Calculated properties

Crystal	Space group	Case	Functional	Remark	Result
indium gallium zinc oxide	P2/m	gallium vacancy (VGa), chemically ordered alloy	HSE06	the host may rearrange around v_Ga(0); v_Ga can rearrange into a lower defect; shallow levels aren't counted	highest charge state in which the defect is stable 0 e
ferroelectric orthorhombic hafnium dioxide	-	silicon-yttrium pair (SiHf–YHf)	HSE06	the host may rearrange around Si_Hf–Y_Hf(+2); shallow levels aren't counted	highest charge state in which the defect is stable 2 e
diamond cubic elemental silicon	Fd-3m	carbon-hydrogen pair (C_i–H_i)	HSE06	shallow levels aren't counted	highest charge state in which the defect is stable 1 e; min. stable charge state -1 e
B1 magnesium monoxide	-	gallium-scandium pair (GaMg–ScMg)	HSE06	shallow levels aren't counted	highest charge state in which the defect is stable 2 e; min. stable charge state -1 e
wurtzite GaN	P63mc	C on Ga's site next to Mg on Ga's site	HSE06	shallow levels aren't counted	highest charge state in which the defect is stable 1 e; min. stable charge state 0 e
4H-carborundum	-	gallium-fluorine pair (Ga_Si–F_i)	HSE06	shallow levels aren't counted	highest charge state in which the defect is stable 0 e; min. stable charge state -2 e
θ-aluminium oxide	C2/m	hafnium-vacancy pair (HfAl–VAl)	HSE06	shallow levels aren't counted	highest charge state in which the defect is stable 1 e; min. stable charge state -2 e
alpha-quartz silicon(IV) oxide	P3221	carbon-nitrogen pair (CSi–NO)	HSE06	C_Si–N_O(+2) has rearranged away from the named sites; shallow levels aren't counted	highest charge state in which the defect is stable 2 e
monoclinic ZrO2	P21/c	Al on Zr's site next to Ta on Zr's site	HSE06	the host may rearrange around Al_Zr–Ta_Zr(+2); shallow levels aren't counted	highest charge state in which the defect is stable 2 e
β-gallia	-	calcium-vacancy pair (CaGa–VO)	HSE06	shallow levels aren't counted	highest charge state in which the defect is stable 3 e; min. stable charge state -1 e
BN	F-43m	Be on B's site next to Mg on B's site	HSE06	shallow levels aren't counted	highest charge state in which the defect is stable 0 e; min. stable charge state -2 e
cubic cadmium(II) telluride	-	cadmium vacancy (VCd)	HSE06	shallow levels aren't counted	highest charge state in which the defect is stable 0 e; min. stable charge state -2 e
diamond (carbon)	-	boron-carbon pair (B_C–C_i)	HSE06	shallow levels aren't counted	highest charge state in which the defect is stable 1 e; min. stable charge state -2 e